Simulation summary

Calculations on oxygen interstitial in the subsurface region of NbSi2(10-12) (Si-terminated) (adsorbate density 4.9 O nm⁻² (5/cell), lowest-energy subsurface position of the weakest-bound atom for depths down to 2.15 Å, remaining adsorbates on the surface) with rev-vdW-DF2 yield a nearest-neighbor O–Nb distance of 2.21 Å.